Computed values

| crystal | symmetry | method | remark | energy per atom referenced to form 1 in space group C2/m [meV atom⁻¹] |
|---|---|---|---|---|
| BiI | F-43m | MACE-MPA-0 (machine-learned potential) | doubtful: it includes the strain energy of another functional's geometry | 781.8 |